Computed values

- K2Zr(OH)6 (space group R-3, #148): r2SCAN shifted to the HSE06 gap ordinary refractive index at 589 nm 1.64, RI at 589 nm (along c) 1.66
- LaTiVO6 (space group P3): r2SCAN shifted to the HSE06 gap ordinary refractive index at 589 nm 2.37, RI at 589 nm (along c) 2.15
- scheelite-type lutetium orthovanadate (space group I4_1/a, #88): r2SCAN shifted to the HSE06 gap ordinary refractive index at 589 nm 2.34, RI at 589 nm (along c) 2.19
- C10H13BrO4S (space group P-1, #2): r2SCAN+rVV10 shifted to the HSE06 gap refractive index at 589 nm in a direction 43° from the b axis 1.67, n (λ = 589 nm, E at 30° to a) 1.73, refractive index (589 nm, 37° from c) 1.78
- La2CoIrO6 (space group P21/c): r2SCAN+U shifted to the HSE06 gap n (E ∥ b, λ = 589 nm) 1.32, index of refraction at 589 nm approximately perpendicular to the bc-plane 1.80, refractive index (589 nm, 6° from c) 2.16
- Fr2CuF6 (space group I4/mmm, #139): r2SCAN shifted to the HSE06 gap ordinary refractive index at 589 nm 1.77, RI at 589 nm (along c) 1.84
- AcMgReO6 (space group P312): r2SCAN shifted to the HSE06 gap ordinary refractive index at 589 nm 2.26, RI at 589 nm (along c) 2.31
- CuMg14ZnO16 (space group P4/mmm, #123): r2SCAN shifted to the HSE06 gap ordinary refractive index at 589 nm 1.71, RI at 589 nm (along c) 1.92
- Sr2LaCu2GaO7 (space group Ima2, #46): r2SCAN shifted to the HSE06 gap RI at 589 nm (along a) 1.98, n (E ∥ b, λ = 589 nm) 2.43, RI at 589 nm (along c) 2.40
- CaTiWO6 (space group P-31c, #163): r2SCAN shifted to the HSE06 gap ordinary refractive index at 589 nm 2.24, RI at 589 nm (along c) 2.06
- RbIn2UBr6 (space group R3): r2SCAN+U shifted to the HSE06 gap ordinary refractive index at 589 nm 1.99, RI at 589 nm (along c) 1.96
- FeV2O6 (space group P4_2nm, #102): r2SCAN+U shifted to the HSE06 gap ordinary refractive index at 589 nm 3.30, RI at 589 nm (along c) 3.13
- ordered Cs0.5Na0.5SH (space group I4/m, #87): r2SCAN shifted to the HSE06 gap ordinary refractive index at 589 nm 1.80, RI at 589 nm (along c) 1.77
- Cs2MnAlS4 (space group Fddd, #70): r2SCAN+rVV10 shifted to the HSE06 gap RI at 589 nm (along a) 2.33, n (E ∥ b, λ = 589 nm) 1.67, RI at 589 nm (along c) 2.09
- Li2UMo2O10 (space group P-1, #2): r2SCAN shifted to the HSE06 gap n (λ = 589 nm, E at 17° to a) 1.88, refractive index at 589 nm in a direction 32° from the b axis 1.92, refractive index (589 nm, 20° from c) 1.95
- Na2MgUSe4 (space group P2/m, #10): r2SCAN+rVV10 shifted to the HSE06 gap refractive index (589 nm, 36° from c) 2.25, n (λ = 589 nm, E at 17° to a) 2.42, n (E ∥ b, λ = 589 nm) 2.53